According to harmonic transition-state theory on rev-vdW-DF2, the reaction RhO(MeCp)* → Rh(MeCp)* + O* on Rh(211) (remark: this method missed its lab check on barriers) has a base-10 logarithm of the forward reaction rate constant in s⁻¹ at 200 °C of 11.5, a base-10 logarithm of the forward reaction rate constant in s⁻¹ at 300 °C of 11.7, a base-10 logarithm of the forward reaction rate constant in s⁻¹ at 400 °C of 11.9 and a log10 of the reverse rate constant in s⁻¹ at 300 °C, per site at unit coverages of 7.8. At the harmonic transition-state theory on r2SCAN+rVV10//rev-vdW-DF2 level, the reaction Al(hfac)* → Al* + hfac* on Ru(0001) (hfac: hexafluoroacetylacetonate) (remark: the same calculation in rev-vdW-DF2 missed its lab check on barriers) shows a base-10 logarithm of the forward reaction rate constant in s⁻¹ at 200 °C of -3.3, a base-10 logarithm of the forward reaction rate constant in s⁻¹ at 300 °C of -0.4, a base-10 logarithm of the forward reaction rate constant in s⁻¹ at 400 °C of 1.7 and a log10 of the reverse rate constant in s⁻¹ at 300 °C, per site at unit coverages of 9.0. At the harmonic transition-state theory on rev-vdW-DF2 level, the reaction CuI* + Si* → Cu* + SiI* on Cu(111) (remark: this method missed its lab check on barriers; only an estimate, as no saddle converged) shows a log10 of the forward rate coefficient in s⁻¹ per surface site at 200 °C, for unit coverages of the reactants of 9.3, a log10 of the forward rate coefficient in s⁻¹ per surface site at 300 °C, for unit coverages of the reactants of 10.0, a log10 of the forward rate coefficient in s⁻¹ per surface site at 400 °C, for unit coverages of the reactants of 10.5 and a log10 of the reverse rate constant in s⁻¹ at 300 °C, per site at unit coverages of 13.1. At the harmonic transition-state theory on r2SCAN+rVV10//rev-vdW-DF2 level, the dissociation of adsorbed CH3NH into adsorbed CH2NH and H on Mo(321) (remark: the same calculation in rev-vdW-DF2 missed its lab check on barriers) shows a base-10 logarithm of the forward reaction rate constant in s⁻¹ at 200 °C of 8.6, a base-10 logarithm of the forward reaction rate constant in s⁻¹ at 300 °C of 9.3, a base-10 logarithm of the forward reaction rate constant in s⁻¹ at 400 °C of 9.8 and a log10 of the reverse rate constant in s⁻¹ at 300 °C, per site at unit coverages of 5.5. According to harmonic transition-state theory on RPBE//rev-vdW-DF2, the reaction CoCp(CO)2* + H* → Co(CO)2* + CpH* on Si-terminated CoSi2(111) (remark: DFT didn't follow the whole path) has a log10 of the forward rate coefficient in s⁻¹ per surface site at 200 °C, for unit coverages of the reactants of -2.1, a log10 of the forward rate coefficient in s⁻¹ per surface site at 300 °C, for unit coverages of the reactants of 0.5, a log10 of the forward rate coefficient in s⁻¹ per surface site at 400 °C, for unit coverages of the reactants of 2.4 and a log10 of the reverse rate constant in s⁻¹ at 300 °C, per site at unit coverages of -5.5. At the harmonic transition-state theory on r2SCAN+rVV10//rev-vdW-DF2 level, the reaction CH2C(O)CHCCHC* → CCHCCHCO* + CH2* on Ir(111) (remark: the same calculation in rev-vdW-DF2 missed its lab check on barriers) shows a base-10 logarithm of the forward reaction rate constant in s⁻¹ at 200 °C of -0.3, a base-10 logarithm of the forward reaction rate constant in s⁻¹ at 300 °C of 2.1, a base-10 logarithm of the forward reaction rate constant in s⁻¹ at 400 °C of 3.9 and a log10 of the reverse rate constant in s⁻¹ at 300 °C, per site at unit coverages of 3.2. According to harmonic transition-state theory on optB88-vdW//rev-vdW-DF2, the reaction NbH3Cp2* → NbH3(Cp)* + (Cp)* on Si-terminated NbSi2(10-12) (remark: the same calculation in rev-vdW-DF2 missed its lab check on barriers) has a base-10 logarithm of the forward reaction rate constant in s⁻¹ at 200 °C of 8.1, a base-10 logarithm of the forward reaction rate constant in s⁻¹ at 300 °C of 8.8, a base-10 logarithm of the forward reaction rate constant in s⁻¹ at 400 °C of 9.3 and a log10 of the reactive uptake coefficient per gas-surface collision at T = 300 °C of 0.0. At the harmonic transition-state theory on RPBE//rev-vdW-DF2 level, the decomposition of adsorbed Al(CH3CH(CH2)CH3)2Br to adsorbed Al(CH3CH(CH2)CH3)Br and adsorbed CH3CH(CH2)CH3 on the Al-terminated (110) surface of γ-TiAl shows a base-10 logarithm of the forward reaction rate constant in s⁻¹ at 200 °C of 12.6, a base-10 logarithm of the forward reaction rate constant in s⁻¹ at 300 °C of 12.7, a base-10 logarithm of the forward reaction rate constant in s⁻¹ at 400 °C of 12.7, a log10 of the reverse rate constant in s⁻¹ at 300 °C, per site at unit coverages of 8.0 and a log10 of the reactive uptake coefficient per gas-surface collision at T = 300 °C of -5.8. According to harmonic transition-state theory on rev-vdW-DF2, Ta(NH)Br2* decomposition to TaBr2* and NH* over the N-terminated (10-11) facet of epsilon-TaN (remark: this method missed its lab check on barriers; the saddle has no imaginary mode on a rigid slab) has a base-10 logarithm of the forward reaction rate constant in s⁻¹ at 200 °C of 1.5, a base-10 logarithm of the forward reaction rate constant in s⁻¹ at 300 °C of 3.4, a base-10 logarithm of the forward reaction rate constant in s⁻¹ at 400 °C of 4.7 and a log10 of the reverse rate constant in s⁻¹ at 300 °C, per site at unit coverages of 7.9. According to harmonic transition-state theory on optB88-vdW//rev-vdW-DF2, the reaction CpH* → (Cp)* + H* on Al/Ni-terminated NiAl(110) precovered with 6.4 Al(CH3) per nm² (0.94 nm² cell) (remark: the same calculation in rev-vdW-DF2 missed its lab check on clean surfaces' barriers; the layer rearranges into a higher form than its reference, and a lower one may exist) has a base-10 logarithm of the forward reaction rate constant in s⁻¹ at 200 °C of -14.7, a base-10 logarithm of the forward reaction rate constant in s⁻¹ at 300 °C of -10.2, a base-10 logarithm of the forward reaction rate constant in s⁻¹ at 400 °C of -7.1, a log10 of the reverse rate constant in s⁻¹ at 300 °C, per site at unit coverages of -0.8 and a log10 of the reactive sticking probability at 300 °C, assuming no blocking by the layer of -22.8. According to harmonic transition-state theory on optB88-vdW//rev-vdW-DF2, the elementary step HN(CH3)2* + * → N(CH3)2* + H* on NiSi2(111) with Si termination (remark: the same calculation in rev-vdW-DF2 missed its lab check on barriers) has a base-10 logarithm of the forward reaction rate constant in s⁻¹ at 200 °C of 3.9, a base-10 logarithm of the forward reaction rate constant in s⁻¹ at 300 °C of 5.5, a base-10 logarithm of the forward reaction rate constant in s⁻¹ at 400 °C of 6.6, a log10 of the reverse rate constant in s⁻¹ at 300 °C, per site at unit coverages of 1.9 and a log10 of the reactive uptake coefficient per gas-surface collision at T = 300 °C of -1.9. According to harmonic transition-state theory on RPBE//rev-vdW-DF2, the loss of one I atom from adsorbed SiFI to the Co/Si-terminated CoSi(100) surface, leaving SiF* and I* has a base-10 logarithm of the forward reaction rate constant in s⁻¹ at 200 °C of 10.0, a base-10 logarithm of the forward reaction rate constant in s⁻¹ at 300 °C of 10.5, a base-10 logarithm of the forward reaction rate constant in s⁻¹ at 400 °C of 10.8 and a log10 of the reverse rate constant in s⁻¹ at 300 °C, per site at unit coverages of 11.8. At the harmonic transition-state theory on r2SCAN+rVV10//rev-vdW-DF2 level, the reaction TiNBr3* + H* → TiNBr2* + HBr* on the N/Ti-terminated TiN(100) surface (remark: the same calculation in rev-vdW-DF2 missed its lab check on barriers; freeing the products takes more than this barrier; only an estimate, as no saddle converged; a reactant or product has no intact minimum) shows a log10 of the forward rate coefficient in s⁻¹ per surface site at 200 °C, for unit coverages of the reactants of -4.4, a log10 of the forward rate coefficient in s⁻¹ per surface site at 300 °C, for unit coverages of the reactants of -1.4 and a log10 of the forward rate coefficient in s⁻¹ per surface site at 400 °C, for unit coverages of the reactants of 0.8. According to harmonic transition-state theory on RPBE//rev-vdW-DF2, the surface reaction cyclo[CH(SiI3)CHCHCHCH]* → cyclo[CH(SiI2)CHCHCHCH]* + I* on a δ-Ni2Si(100) surface terminated by Ni (axes chosen so that b < a < c) has a base-10 logarithm of the forward reaction rate constant in s⁻¹ at 200 °C of 11.6, a base-10 logarithm of the forward reaction rate constant in s⁻¹ at 300 °C of 11.8, a base-10 logarithm of the forward reaction rate constant in s⁻¹ at 400 °C of 11.9, a log10 of the reverse rate constant in s⁻¹ at 300 °C, per site at unit coverages of -6.7 and a log10 of the reactive uptake coefficient per gas-surface collision at T = 300 °C of -2.8.